First-principles data

oxygen vacancy (V_O) in amorphous indium gallium zinc oxide with In:Ga:Zn = 3:1:1 (30 sampled electron trap sites, EF at the CBM) was studied in DD-PBE0 (remark: a learned potential made the glass; not checked against measurements), where its proportion of sites with a stable charge of 0 equals 60 % and its proportion of sites with a stable charge of +2 equals 40 %.